Simulation summary

Task: estimate the r²SCAN+rVV10 result for a shorted metal-ferroelectric-metal structure of Pca2_1 HfO2(001) with Mo(110) as top and bottom electrodes (8 cation planes thick, bcc Mo strained to fit the film, abrupt single-domain model, polarization counted from cubic fluorite, with 1 O removed for each outermost cation at its top interface, polarized toward the top interface) (remark: not checked against measurements; an energy is sensitive to the k-mesh; includes any change in the interface's reconstruction).
Answer: energy of the oxygen-poor interface relative to the stoichiometric one (uncorrected, chemical potential set by O2 at 0 K) 4.93 eV per O removed

Q: What does r²SCAN + dilute-defect thermodynamics give for one extra Ca atom in Al2Ca intermetallic in Fd-3m (having replaced one Al by kick-out, that Al pushed off its site) (remark: not checked against measurements)?
A: The effective E_f of the defect in stoichiometric material at low T is 4.51 eV.

Q: What does PBEsol ΔSCF on r²SCAN geometries give for O_C–Ge_Si in 4H-silicon carbide (4H polytype, charge +2, on the C site with 4 Si at 1.88 to 1.90 Å and the Si site with 4 C at 1.89 to 1.90 Å, atom: O with 3 Si at 1.94 Å and 1 Ge at 2.24 Å, part of the defect) (remark: such values missed their lab check)?
A: The O 1s core-level binding energy shift relative to substitutional O on the C site in charge state +2 is -0.14 eV.

Task: estimate the r2SCAN result for a Nb_Mg center in magnesium zinc selenide (MgZn7Se8) in F-43m (chemically ordered alloy).
Answer: niobium Bader net charge at a total defect charge of +3 1.77 e, niobium Bader net charge at a total defect charge of +2 1.64 e, niobium Bader net charge at a total defect charge of +1 1.45 e and niobium Bader net charge at a total defect charge of 0 1.22 e

Task: estimate the r2SCAN result for a Ti_i center in cubic boron arsenide (defect charge +1, spin magnetic moment 3 μ_B).
Answer: isotropic on-site force constant of Ti 22.4 eV/Å²

Task: estimate the HISS result for Ti on Si's site next to interstitial H in beta-Si3N4 in P63/m (net spin 1 μB at charge 0 and 0 μB at charge -1, in a metastable form at charge -1) (remark: a lower electronic state was found; such values missed their lab check).
Answer: lattice relaxation energy in charge state 0, starting from the relaxed structure of charge state -1 1.00 eV, Huang-Rhys parameter for charge state 0, from the relaxed geometry of charge state -1 19, effective mode energy in charge state 0, one-dimensional 0/-1 configuration coordinate 45 meV, lattice relaxation energy in charge state -1, starting from the relaxed structure of charge state 0 0.79 eV, Huang-Rhys parameter for charge state -1, from the relaxed geometry of charge state 0 15 and effective mode energy in charge state -1, one-dimensional 0/-1 configuration coordinate 44 meV

Q: What does PBEsol on HSE06 geometries give for S_O–Al_Si in low quartz (silica) (charge +2, spin 1/2, about C1 symmetry, nucleus: O with 2 Si at 1.59 to 1.64 Å, 3.9 Å from the atom with the most spin)?
A: The a_iso(¹⁷O) is -4.21 MHz, the uniaxial hyperfine constant b of the oxygen-17 nucleus (A∥ = a + 2b) is -0.98 MHz, the e²qQ/h for ¹⁷O is -5.42 MHz and the atomic spin population (Voronoi partitioning) is 0.005 electrons.

Task: estimate the rev-vdW-DF2//r²SCAN+rVV10 result for the reaction O-SiH2(NEt2)* + H2O → O-SiH2(OH)* + HNEt2 (co-reactant's ligand exchange; following O-H* + SiH2(NEt2)2 → O-SiH2(NEt2)* + HNEt2; the grafted Si is bonded to one O of the surface) on hydroxylated (-111) surface of monoclinic HfO2, bearing 2.3 terminal and 2.3 bridging OH groups per square nanometre (A = 1.31 nm² per surface cell) (remark: not checked against measurements).
Answer: E_ads before reaction (negative = bound) -1.12 eV, energy change on going from the separated reactants to the separated products -0.46 eV and reaction energy ΔE, separated reactants → separated products, at the most favorable site found -0.56 eV

Task: estimate the HISS result for O_i–Ga_Zn in InGaZnO4 (IGZO) in P2/m (ordered cation arrangement, net magnetization 0 μB (q = +1), 1 μB (q = 0), local-minimum rather than ground-state structure for q = +1) (remark: a lower electronic state was found; one charge is never the lowest (negative U); the pair isn't bound at some charges; from an extrapolated curve; such values missed their lab check).
Answer: lattice relaxation energy in charge state 0, starting from the relaxed structure of charge state +1 4.94 eV

Task: estimate the TASK result for C substituting for Si close to the interface of SiO2 with the polar 4H-SiC surfaces (amorphous SiO2 on 4H-SiC(000-1) (C face), interface no. 2, 2.3 Å from the interface into the SiO2, site with 4 O nearest neighbours) (remark: one site in one model; includes a wider rearrangement of the stack; involves a charge that breaks a bond of the interface's own; not converged with the cell's size; the same calculation in HSE06 missed its lab check).
Answer: effective Hubbard correlation energy U of the defect at charge 0 1.33 eV and effective Hubbard correlation energy U of the defect at charge -1 0.66 eV

Task: estimate the G0W0@ωB97X-D3(BJ)//ωB97X-D3(BJ) result for gaseous WCl5(AsH3) (name: (arsine)pentachlorotungsten) (remark: not checked against measurements).
Answer: negative of the energy of occupied level 19 relative to vacuum, counted from the highest, degenerate levels grouped 25.5 eV

Task: estimate the r²SCAN ΔSCF result for an In atom (neighbours O at 2.06, 2.12, 2.12, 2.14 and 2.18 Å; nearest metal Zn at 3.02 Å) in amorphous In-Ga-Zn oxide (In:Ga:Zn = 3:1:1) (defect-free, quenched sample 6) (remark: not checked against measurements; a learned potential made the glass).
Answer: In 3d binding energy relative to the average for indium in the defect-free film -0.06 eV

Q: What does r²SCAN ΔSCF on r²SCAN+rVV10 geometries give for a surface In atom (bonded to 3 As, and to Cl of the adsorbate; 0.3 Å below the adsorbate-free surface's top heavy atom) beside the adsorbed product of the step HfCl4 → HfCl3* + Cl* on InAs(110) (clean surface) (θ = 0.64 nm⁻²) (remark: its lab check passed, but had no case like this; its calibration, in a metal, may not carry over; the product may have lower forms)?
A: The In 3d5/2 core ionization energy (relative to the vacuum level of the surface with no adsorbate, calibrated using one experimental peak) is 449.12 eV.

Task: estimate the HSE06 on r²SCAN geometries result for an O atom (bonded to 4 In; 3.08 Å from the defect) at interstitial H (charge +1; as a hydroxyl; nearest metals In at 2.5 Å, In at 2.6 Å, In at 2.7 Å, In at 2.8 Å and In at 2.9 Å) in amorphous In2O3 (remark: such values missed their lab check; a learned potential made the glass).
Answer: electric quadrupole coupling constant C_Q of the O-17 nucleus 1.59 MHz

Q: What does PBEsol on HSE06 geometries give for Os on Al's site in alpha-Al2O3 in R-3c (charge +3, spin 1, about C1 symmetry, nucleus: O with 1 Os at 1.94 Å and 3 Al at 1.94 to 2.15 Å, 1.94 Å from the atom with the most spin)?
A: The a_iso(¹⁷O) is -1.40 MHz, the uniaxial hyperfine constant b of the oxygen-17 nucleus (A∥ = a + 2b) is -5.27 MHz, the e²qQ/h for ¹⁷O is 3.21 MHz and the atomic spin population (Voronoi partitioning) is 0.077 electrons.

Q: What does RPBE on r²SCAN geometries give for substitutional In on the Ta site in amorphous Ru37Ta37N26 (averaged over sites) (remark: not checked against measurements; a learned potential made the glass; some hops differ from the host atom's; only 1 site gave a value; sites were chosen for an easy hop of the host's atom)?
A: The energy gained on bringing a Ta vacancy from far away to a neighbouring site is 0.46 eV and the vacancy-hop activation energy relative to Ta self-diffusion (migration barrier difference minus binding energy) is -1.37 eV.

Task: estimate the HSE06 result for N_O–C_N in sinoite (disilicon dinitride oxide) (minimum-energy configuration at every charge state) (remark: its two charges lie on unlike sites or axes; not checked against measurements).
Answer: (0/-) thermodynamic transition level above the valence band edge 2.22 eV, pressure coefficient of ε(0/-1) − E_V 58 meV/GPa and pressure coefficient of the depth of the (0/-1) charge transition level below the conduction band edge 0 meV/GPa

Task: estimate the LAK ΔSCF on r²SCAN geometries result for a Ga atom (neighbours O at 1.79, 1.83, 1.85 and 1.89 Å; nearest metal In at 2.87 Å) in a-InGaO (In:Ga = 1:1) (non-defective cell, melt-quench realization 5) (remark: not checked against measurements; a learned potential made the glass).
Answer: Ga 2p binding energy relative to the average for gallium in the defect-free film -0.35 eV

Q: What does rev-vdW-DF2//r²SCAN+rVV10 give for the reaction Fe(en)* + 2 Cl* → Fe vacancy + FeCl2(en)(g) (en = ethylenediamine) at a top Fe atom (originally bonded to 5 Cl) on FeCl2 (10-14) surface (surface area of 1.50 nm² per cell) (remark: not checked against measurements; includes a rearrangement of the surface; its electronic state is in doubt; the vacancy's form may be peculiar to r2SCAN+rVV10)?
A: The desorption energy (E_des) of the etch product is 1.24 eV.

Task: estimate the r2SCAN result for a Zn atom (bonded to 4 O; 3.37 Å from the defect) at an O vacancy holding one H (charge -1; as H on metal; the missing O was bonded to 3 In and 1 Zn; nearest metals Zn at 1.8 Å, In at 1.9 Å, Zn at 2.0 Å, In at 2.8 Å and In at 3.7 Å) in a-InZnO (In:Zn = 1:3) (remark: such values missed their lab check; a learned potential made the glass; it may ionize in a larger cell; metals trap two of the electrons, and in HSE06 such forms are almost never as stable as charge +1; includes a lasting rearrangement of the glass).
Answer: ⁶⁷Zn quadrupole coupling constant (C_Q) -32.7 MHz and EFG asymmetry parameter η 0.21

Q: What does r²SCAN molecular dynamics give for a primary knock-on aluminum atom in AlN (aluminum nitride) in P63mc (wurtzite phase, 106 eV PKA bonded to 4 N, 192 atoms, T = 0 K, launched ~3° off [000-1] and 69° off the vector to a bonded neighbor, aimed to miss the N atom 3.1 Å ahead by 0.2 Å, one MD run)?
A: The time of maximum potential energy is 66.4 fs, the displacement of the primary knock-on atom from its lattice site at maximum potential energy is 4.62 Å, the shortest Al-Al interatomic distance in the supercell during the trajectory is 1.77 Å, the closest approach between any aluminum atom and any nitrogen atom in the cell is 0.95 Å and the shortest N-N interatomic distance in the supercell during the trajectory is 1.34 Å.

Q: What does PBEsol give for the band of the rock of CH3 bonded to N (mixed with the antisymmetric N-C stretch of CH3 bonded to N; the 2nd highest in wavenumber of 3 such; 3 modes per cell) at the reacting site after the step SiMe3(NMe2) → SiMe3* + NMe2* on pristine m-ZrO2(-111) surface (in-plane cell area of 1.3 nm²) (remark: not checked against measurements; the product may have lower forms)?
A: The IR band intensity per simulation cell (electric field along the surface normal) is 3.8 km/mol.

Q: What does RPBE//rev-vdW-DF2 give for SiH3Cl/Si-terminated NbSi2(10-12) with an I precoverage of 5.2 nm⁻² (in-plane cell area 1.53 nm²) (remark: the same calculation in rev-vdW-DF2 missed its lab check on clean surfaces; an adsorbed state may be short-lived; it binds differently on the clean surface)?
A: The ΔE_ads relative to the clean surface (positive = weaker adsorption) is 0.50 eV.

Q: What does r2SCAN give for an O atom (bonded to 4 Zn; to 3 Zn without the defect; 3.58 Å from the defect) at interstitial H (charge +1; as a hydroxyl; nearest metals Ga at 2.4 Å, Zn at 2.5 Å, Zn at 2.6 Å, Ga at 2.7 Å and Ga at 3.0 Å) in a-GaZnO (Ga:Zn = 2:1) (remark: not checked against measurements; a learned potential made the glass; includes a lasting rearrangement of the glass; without the cell's charged background, about 0.2 eV higher per unit of positive charge; with the core hole its sign may differ)?
A: The initial-state contribution to the O 1s binding energy shift from the average over O atoms in the defect-free film is -0.29 eV and the O 1s binding energy shift without final-state effects, relative to the same atom in the absence of the defect is 0.80 eV.

Task: estimate the r2SCAN result for a single interstitial In atom in a-In2O3 (net charge +3, mean of per-cell minimum-energy sites) (remark: a learned potential made the glass).
Answer: net Bader charge of In 1.93 e and net spin moment 0.0 μB

Q: What does HSE06-D3(BJ)//r²SCAN+rVV10 give for the etch step CH3F(g) → CH3 (on 1 S) + F (on 1 Zn) (CH3F breaking its C-F bond) on bare zinc-blende ZnS(110) (1.22 nm² cell) (remark: not checked against measurements)?
A: The intrinsic activation energy (relative to the adsorbed reactant) is 1.29 eV, the TS energy relative to separated reactants is 0.88 eV, the reverse activation barrier, E_a,rev is 1.21 eV and the max_(i<j) (E_j − E_i) along the reaction path is 1.29 eV.

Task: estimate the ωB97M-V/C-PCM//B3LYP-D4 result for HF/H3O⁺ attack on the Si-O bond of Si(C(CH3)3)(OH)2-OSiH3 in water (cluster model of a low-k dielectric or a silane monolayer) (microsolvated by 3 additional H2O, c(preassociated etchant) = 1 mol/L, associative path) (remark: this method missed its lab check).
Answer: G(reactant complex) − G(separated reactants) at 25 °C 19.7 kJ mol⁻¹, first transition-state Gibbs energy referenced to infinitely separated reactants (silicon–fluorine bond formation and 3 hydrogen transfers, 25 °C) 74.6 kJ mol⁻¹, Gibbs free energy of the first intermediate (adduct) relative to the separated reactants at 25 °C 34.8 kJ mol⁻¹, Gibbs free energy of the second transition state (H transfer) relative to the separated reactants at 25 °C 71.5 kJ mol⁻¹, second-intermediate free energy referenced to the free reactants (adduct, 25 °C) 53.4 kJ mol⁻¹ and Int3 adduct free energy vs. free reactants (25 °C) 50.2 kJ mol⁻¹

Task: estimate the TASK on r²SCAN geometries result for V-substituted 3C-SiC (F-43m, 1.56% of the Si sublattice, dopant concentration 7.6×10²⁰ cm⁻³) (periodic dopant array, charge state q = 0, cell fixed to the undoped r2SCAN lattice, local symmetry -42m, no SOC) (remark: not checked against measurements; another form is close in energy, and other methods may prefer it).
Answer: centroid of the minority-spin V d resonance in the conduction band, measured from the valence band maximum 3.56 eV, lower edge of the minority-spin V d resonance in the conduction band relative to the valence band maximum 2.82 eV, top of the minority-spin V d level in the conduction band above the valence band edge 4.35 eV, filling fraction of the minority-spin V d level resonant with the conduction band 0.0 % and localisation on V of the minority-spin V d level resonant in the conduction band 54 %

Task: estimate the harmonic transition-state theory on r²SCAN+rVV10//rev-vdW-DF2 result for MoO2Cl2* → MoOCl2* + O* on Mo(321) precovered with 12.6 NH/nm² (in-plane cell area 1.11 nm²) (remark: the same calculation in rev-vdW-DF2 missed its lab check on clean surfaces' barriers; the barrier may be far too high, as the path may not begin at the reactant's lowest pose; the layer rearranges into a higher form than its reference, and a lower one may exist; the barrier may be far too high, as the top wasn't joined to the reactant; no saddle, as the path falls straight to the products; may be too fast, as any rise to the separated fragments isn't counted).
Answer: log10 γ (reaction probability per gas-phase collision with the surface, no blocking by the layer, 300 °C) 0.0

Task: estimate the TASK result for a dangling bond on a Ga atom bonded to three N, with S added, near the interface of SiO2 on the polar orientations of GaN (Ga-face GaN(0001)/SiO2, interface no. 1, 0.7 Å on the GaN side) (remark: one site in one model; one charge is only metastable; a lower structure may be missing; the passivant also bonds to other atoms; the passivant doesn't stay bonded at the defect; the defect moves or rebonds away from this site; its rebonding leaves an atom further out short of a bond; its depth differs with its charge; the same calculation in HSE06 missed its lab check).
Answer: E(+5/+1) − E_V, with E_V of GaN -0.78 eV

Task: estimate the r2SCAN result for a Zn atom (with a share of the trapped electrons; neighbours O at 1.90, 1.93, 1.96 and 2.20 Å; nearest metal Zn at 2.92 Å; 2.23 Å from the defect) at an O vacancy (charge 0; the missing O was bonded to 2 In and 2 Zn; nearest metals Zn at 2.1 Å, Zn at 2.2 Å, In at 2.3 Å, In at 2.6 Å and Zn at 3.3 Å) in a-InZnO (In:Zn = 1:2) (remark: not checked against measurements; a learned potential made the glass; with the core hole its sign may differ).
Answer: initial-state contribution to the Zn 1s binding energy shift from the average over Zn atoms in the defect-free film 0.17 eV and Zn 1s binding energy shift without final-state effects, relative to the same atom in the absence of the defect 0.29 eV

Q: What does HSE06 give for Ag on Zn's site next to N on O's site in wurtzite ZnO in P63mc (charge +2, spin 1, about Cs symmetry, nucleus: O with 4 Zn at 1.91 to 2.06 Å, 4.68 Å from the atom with the most spin) (remark: the sign means little, as η is near 1)?
A: The e²qQ/h for ¹⁷O is 1.32 MHz and the EFG asymmetry parameter η is 0.97.